With r²SCAN-D4//PBE0-D3(BJ), we obtain for the gas-phase reaction SiH3(CH2Ph) → SiH2 + toluene (remark: the same calculation in ωB97M-V missed its lab check) a single-step enthalpy barrier at 298 K of 264.8 kJ/mol.
Calculations on a perfect crystal of fcc Cu (uniaxial tensile strain perpendicular to (113) at 0 K, no Poisson contraction or shear, minimal cell precluding slip, positive in tension) with RPBE yield a normal stress at 18% strain of 16.2 GPa, a normal stress at 21% strain of 16.9 GPa, a normal stress at 24% strain of 17.3 GPa, a normal stress at 27% strain of 17.5 GPa, a normal stress at 28.5% strain of 17.5 GPa and a normal stress at 29.25% strain of 17.5 GPa.
With r²SCAN, we obtain for an O atom (bonded to 1 In and 3 Zn; 3.81 Å from the defect) at an O vacancy holding two H (charge +2; as one H on metal and a hydroxyl; the missing O was bonded to 1 In, 1 Ga and 2 Zn; nearest metals Ga at 1.9 Å, Zn at 2.0 Å, Zn at 2.2 Å, In at 3.1 Å and Ga at 3.5 Å) in amorphous InGaZnO_x (In/Ga/Zn molar ratio 1/3/6) (remark: such values missed their lab check; a learned potential made the glass) a NQCC C_Q for ¹⁷O of -2.52 MHz and an asymmetry parameter of the nuclear quadrupole interaction of 0.40.
With ωB97M-V//ωB97X-D3(BJ), we obtain for the gas-phase dissociative ionization e⁻ + AlMe2(NSi2H6) → AlMe(NSi2H6)⁺ (rearranged) + CH3 + 2 e⁻ (remark: not checked against measurements) a thermochemical reaction threshold ΔE(0 K) of 9.68 eV.
With LAK on r²SCAN geometries, we obtain for an In atom (bonded to 6 O; 3.37 Å from the defect) at interstitial H (charge -1; as H on metal; nearest metals Ga at 1.6 Å, Zn at 2.0 Å, In at 2.7 Å, Zn at 3.0 Å and Zn at 3.3 Å) in amorphous In-Ga-Zn oxide (In:Ga:Zn = 4:2:3) (remark: such values missed their lab check, which had only other elements; a learned potential made the glass; usually not the lowest form at this charge) an indium-115 quadrupolar coupling C_Q of -142 MHz.
With r²SCAN on r²SCAN+rVV10 geometries, we obtain for a C atom (in C3H9Si; bonded to 3 H and Si; one of 3 alike) of the adsorbed product of the step SiMe3(NMe2) → SiMe3* + NMe2* on clean anatase TiO₂(101) surface (adsorption density 0.86 nm⁻²) (remark: the product may have lower forms) an initial-state Bader charge of C (no core hole) of -0.77 e, a net Bader charge of the core-ionized carbon atom, core-hole charge included of -1.41 e, a Bader electron gain ΔN of the adsorbate in response to core ionization (overestimates the transferred charge) of 0.12 and a difference between the highest and lowest initial-state C 1s shifts of like atoms of 0.19 eV.
With harmonic transition-state theory on optB88-vdW//rev-vdW-DF2, we obtain for SiFI* → SiF* + I* on Ru/Si-terminated RuSi(110) with the CsCl structure (remark: the same calculation in rev-vdW-DF2 missed its lab check on barriers) a log10 of the forward rate constant in s⁻¹ at 200 °C of 11.3, a log10 of the forward rate constant in s⁻¹ at 300 °C of 11.5, a log10 of the forward rate constant in s⁻¹ at 400 °C of 11.6 and a log10 of the reverse rate constant in s⁻¹ at 300 °C, per site at unit coverages of 8.8.
With r²SCAN, we obtain for boron-doped zinc blende AlN, 6.25 at.% on the cation sublattice (fully relaxed, single Al₄₅B₃N₄₈ SQS) (remark: not checked against measurements) an energy referenced to the wurtzite polymorph of 45.5 meV per formula unit.
Calculations on a single layer of SnS-type GeS (+1% in-plane biaxial strain, relaxed starting from a polar phase) with HSE06 on r²SCAN+rVV10 geometries (remark: not checked against measurements) yield an in-plane P_2D of 539 pC/m and an effective charge per metal atom averaged over the polar displacement of 3.9 e.
With r²SCAN+rVV10, we obtain for antipolar orthorhombic Pbca Hf₀.₅Zr₀.₅O₂ with an aluminum cation fraction of 6.25% and a compensating oxygen-vacancy concentration of 1.56% of O sites (in-plane cell vectors of the polar phase's (001) plane scaled by -2% biaxial strain, own orientation of lowest energy, one special quasi-random Hf₁₅Zr₁₅Al₂O₆₃ cell) a unit-cell volume per cation site of 32.96 Å³ and a mean of the two in-plane normal stresses (positive in tension) of 0.2 GPa.
With PBEsol, we obtain for MoNiP₂ (P6₃/mmc, hexagonal) (at the r2SCAN equilibrium geometry) a mean Fermi velocity vF of 4.78 ×10⁵ m/s.
With r²SCAN, we obtain for a Zn atom (bonded to 4 O; 3.27 Å from the defect) at interstitial H (charge +1; as a hydroxyl; nearest metals Zn at 2.3 Å, In at 2.5 Å, Zn at 2.7 Å, Zn at 2.7 Å and Zn at 2.8 Å) in amorphous In-Zn-O with In:Zn = 1:3 (remark: not checked against measurements; a learned potential made the glass; includes a lasting rearrangement of the glass; without the cell's charged background, about 0.2 eV higher per unit of positive charge; with the core hole its sign may differ) a Zn 1s XPS binding energy shift (initial-state approximation) referenced to the mean of all Zn sites in the defect-free film of -0.11 eV and an initial-state zinc 1s core-electron binding energy minus that of the same atom without the defect of 0.00 eV.